With a search for surface states (r²SCAN), we obtain for ordered In₀.₅Al₀.₅P (space group P-4m2, #115) (remark: may differ on a face or cut of like energy) a semilocal-DFT surface bandgap of 1.25 eV.
With DFT-r2SCAN, we obtain for T2-Al₂C₂Mg a D_calc of 2.99 g/cm3, an energy relative to competing phases of -38 meV per atom and a cohesion energy of 5.02 eV atom⁻¹.